Q: What does PBE0-D3(BJ)//ωB97X-D3(BJ) give for the ligand redistribution B(CH3)3(g) + GeH4(g) → BH(CH3)2(g) + GeH3CH3(g) (remark: not checked against measurements)?
A: The ΔrH(298 K) is 25.8 kJ mol⁻¹.

Q: What does LAK on r²SCAN geometries give for an O atom (bonded to 3 Ga; 3.68 Å from the defect) at interstitial H (charge -1; as H on metal; nearest metals Ga at 1.6 Å, Ga at 2.5 Å, Ga at 3.0 Å, Ga at 3.2 Å and Ga at 3.3 Å) in Ga2O3 in the amorphous phase (remark: such values missed their lab check; a learned potential made the glass; usually not the lowest form at this charge; includes a lasting rearrangement of the glass)?
A: The C_Q(¹⁷O) is 3.80 MHz.

Q: What does PBEsol ΔSCF on r²SCAN+rVV10 geometries give for a surface Si atom (bonded to 3 Si, and to N of the adsorbate; 1.1 Å below the adsorbate-free surface's top heavy atom) beside intact adsorbed pyridine on clean silicon (111) surface with its 2×2 adatom–rest-atom reconstruction (adsorbate coverage of 0.65 per nm²) (remark: the real surface's full reconstruction is left out)?
A: The binding energy Eb of the silicon 2p3/2 level with respect to the vacuum level of the surface without adsorbates (calibrated to one measured line) is 104.89 eV and the Si 2p3/2 binding energy shift relative to the substrate peak is 0.66 eV.

Q: What does r²SCAN+rVV10 give for the band of the C-C stretch of CH bonded to two C and two Mo (mixed with the bend of CH bonded to two C and three Mo; bend of CH bonded to two C and two Mo; one mode per cell) at the reacting site after the step Pt(MeCp)Me3 → Pt(MeCp)Me2* + Me* on clean Mo(110) (in-plane cell area of 1.1 nm²) (remark: other bonds also changed, which the equation doesn't show; the product may have lower forms)?
A: The mean length of the bonds involved in the stretch is 1.525 Å, the k∥ (Cartesian, interatomic, along the bond) is 13.2 eV/Å² and the relative contribution of the named vibration to the band is 29 %.

Task: estimate the RPBE molecular dynamics result for one impact of a neutral 50 eV Ar atom on clean MgO(100) surface (incident along the normal, aimed at a point 0.1 Å from the middle of the widest gap between the top atoms, on a line that passes 1.40 Å from O at the top and 1.45 Å from Mg at the top, slab at 0 K) (remark: not checked against measurements; one trajectory, not a mean).
Answer: number of lost slab bonds between the atoms that remain, after relaxing 0.00

Task: estimate the r²SCAN+rVV10 result for the band of the Mo-C stretch of C bonded to Mo and O (one mode per cell) at the reacting site after the step Mo(CO)6 → Mo(CO)5* + CO* on clean Al(111) (in-plane cell area of 1.1 nm²) (remark: not checked against measurements; the product may have lower forms).
Answer: out-of-plane IR intensity per cell 1.4 km/mol

Task: estimate the r²SCAN+rVV10 result for the band of the bend of OH bonded to Hf and Si (2 modes per cell) at the reacting site after the step O-H* + HfCl4 → O-HfCl3* + HCl on (0001)-oriented SiC (4H polytype) with one OH bonded to each uppermost silicon atom (in-plane cell area of 1.0 nm²) (remark: an idealized termination; the product may have lower forms).
Answer: harmonic vibrational frequency (intensity-weighted average) 1114 cm-1 and harmonic wavenumber with deuterium substituted for hydrogen 838 cm-1

Q: What does LAK on r²SCAN geometries give for an In atom (neighbours O at 2.07, 2.10 and 2.14 Å; nearest metal Zn at 3.24 Å; 1.65 Å from the defect) with the most spin in its sphere at an O vacancy with one H 3.3 Å away (charge 0; as H on metal; the missing O was bonded to 1 In, 1 Ga and 1 Zn; the metals nearest to the vacant site are In at 1.7 Å, Zn at 2.1 Å, In at 2.2 Å, Ga at 3.4 Å and In at 3.5 Å) in amorphous In-Ga-Zn-O (In:Ga:Zn = 2:1:2) (remark: a learned potential made the glass; this form is never the stable one in HSE06)?
A: The s-projected atomic spin population (PAW sphere) is 0.142 electrons, the on-site p spin magnetisation within the PAW radius is 0.103 electrons and the nd↑ − nd↓ in the atom's PAW sphere is -0.003 electrons.

Q: What does r²SCAN ΔSCF give for a Ga atom (neighbours O at 1.87, 1.91, 1.96 and 2.24 Å; H at 1.64 Å; nearest metal Ga at 2.81 Å; 1.64 Å from the defect) at an O vacancy holding one H (charge +1; as H on metal; the missing O was bonded to 2 In and 2 Ga; nearest metals Ga at 1.8 Å, In at 2.2 Å, Ga at 2.3 Å, In at 2.4 Å and Ga at 3.4 Å) in amorphous indium gallium oxide with an atomic In:Ga ratio of 2:1 (remark: not checked against measurements; a learned potential made the glass; the structure isn't a minimum in HSE06; without the cell's charged background, about 0.2 eV higher per unit of positive charge)?
A: The Ga 2p XPS binding energy shift vs. the mean over Ga atoms in the defect-free film is 0.16 eV.

Q: What does BEEF-vdW on rev-vdW-DF2 geometries give for an ordered monolayer of the carboxylic acid C12H25NO2 (R-COOH → RCOO* + ½ H2, R = 11-aminoundecyl) on clean Ni(111) (3.85 molecules per square nanometre, with 1 in the computational cell) (remark: not checked against measurements)?
A: The reaction energy per molecule relative to the uncoated surface and gas-phase molecules (negative = favorable) is -1.41 eV and the work function of the unfunctionalized surface is 5.28 eV.

Q: What does r²SCAN+rVV10 give for one NH3 molecule in As2Se3 glass (lowest-energy solute site in one amorphous cell, centred 2.56 Å from the nearest atom of the solute-free host, minimum solute–host separation r(N–As) = 2.50 Å) (remark: not checked against measurements; a learned potential made the glass)?
A: The gas insertion energy E_ins (w.r.t. the free gas, negative for binding) is -0.56 eV and the ΔZPE of dissolution is 0.08 eV.

Q: What does hybrid DFT (HSE06) give for Be on the Zr site in baddeleyite (ZrO2) (charge -1, spin 1/2, about C1 symmetry, nucleus: O with 3 Zr at 2.06 to 2.12 Å, 2.86 Å from the atom with the most spin) (remark: this charge is never the stable one)?
A: The Fermi contact hyperfine coupling a_iso of ¹⁷O is -3.85 MHz, the ¹⁷O anisotropic HFCC A_aniso (A∥ = A_iso + 2A_aniso) is -2.25 MHz, the electric quadrupole interaction constant eQV_zz/h of O-17 is -0.82 MHz, the asymmetry parameter of the electric-field-gradient (EFG) tensor is 0.89, the N↑ − N↓ in the atom's Voronoi cell is 0.010 electrons and the s-projected spin magnetization within the atom's PAW sphere is 0.001 electrons.